DFT results

When Ag2AuIn (P4/mmm) (on the lattice of Ni2AuIn) is calculated with AM05, the computed band gap is 0.00 eV.

We ran hybrid DFT (HSE06) on NaInSbH (P63mc) and found that its computed band gap is 1.49 eV.

We ran optB88-vdW on α-NaHg and found that its computed band gap is 0.00 eV.

We ran hybrid DFT (HSE06) on tetragonal Li2BaCrO4 (I-42m, tetragonal) (spiral order, spins rotating in 90° steps) and found that its computed band gap is 3.53 eV.

When monoclinic C14H24N2NiO15P4 (C2/c, monoclinic) (1 GPa) is calculated with hybrid DFT (HSE06), the computed band gap is 3.98 eV.

When orthorhombic ZnSnAsP (I2_12_12_1, orthorhombic) (uniaxial [100] strain of +2.4%) is calculated with GW (G0W0 from r²SCAN), the computed band gap is 1.04 eV.

When rhombohedral SrMg2Ta2O8 (R3m, rhombohedral) (at the lattice parameters of SrMg2V2O8) is calculated with PBE0, the computed band gap is 5.68 eV.

We ran DFT (r2SCAN) on cubic CsLiLaRuO6 (F-43m, cubic) and found that its computed band gap is 0.00 eV.